DFT results

the transition state of the gas-phase reaction Ru(C2H5)Cp(CO)2 + SiH3NHSiH3 → Ru(N(SiH3)2)Cp(CO)2 + C2H6 (singlet path, step 1 of 2; second reactant: a molecular model of an imide bridge; surface modeled: silicon nitride) was studied in ωB97X-D3(BJ), where its ruthenium–carbon distance for the bond that the reaction cleaves equals 2.38 Å, its MBO(Ru–C) for the bond broken during the reaction equals 0.49, its hydrogen–nitrogen distance for the bond that the reaction cleaves equals 1.69 Å, its MBO(H–N) for the bond broken during the reaction equals 0.22, its d(Ru–N) for the bond formed by the reaction equals 3.25 Å and its Mayer bond index of the Ru-N bond that the reaction creates equals 0.00.

Within ωB97X-D3(BJ), the transition state of the gas-phase ligand exchange Ru(C2H5)Cp(CO)2 + SiH(CH3)3 → RuHCp(CO)2 + Si(CH2CH3)(CH3)3 (along the singlet reaction coordinate) is found to have a breaking Ru–C bond length of 2.22 Å, a Mayer bond order for the Ru-C bond being cleaved of 0.44, a breaking Si–H bond length of 2.49 Å, a Mayer bond order for the Si-H bond being cleaved of 0.07, a bond-forming Ru···H distance of 1.54 Å and a Mayer bond order between the bond-forming Ru and H atoms of 0.86.

the transition state of the gas-phase ligand exchange Ru(MeCp)2 + AlCl3 → Ru(MeCp)Cl + Al(MeCp)Cl2 (reaction step 1 of 2 on the singlet potential energy surface) was studied in ωB97X-D3(BJ), where its ruthenium–carbon distance for the bond that the reaction cleaves equals 2.14 Å, its MBO(Ru–C) for the bond broken during the reaction equals 1.69, its aluminum–chlorine distance for the bond that the reaction cleaves equals 2.16 Å, its MBO(Al–Cl) for the bond broken during the reaction equals 0.89, its d(Ru–Cl) for the bond formed by the reaction equals 2.87 Å and its Mayer bond index of the Ru-Cl bond that the reaction creates equals 0.23.